Computed values

O$_{3}$SnZn (I4/mcm, no. 140) by DFT-PBEsol => electron band mass 0.13 mₑ
AuCuPd$_{6}$ (P4/mmm, no. 123) by MACE-MPA-0 (machine-learned potential) => atomic volume 15.4 Å³ per atom